First-principles data

Compound, System, Functional, Si-O Wiberg bond order (bond to the leaving group), q_IAO(central Si) [e], Leaving O atom charge (IAO) [e]
the second transition state in the aqueous cleavage of the Si-O bond of Si(OH)2-O in the ring Si(OH)2O(SiH2O)3 (a cluster model of SiO2) by H2F3⁻, "3 further explicit waters, etchant at 1 mol/L, associative path; at this point: Si-O breaks and H transfer", ωB97M-V/SMD//B3LYP-D4, 0.36, 1.92, -0.92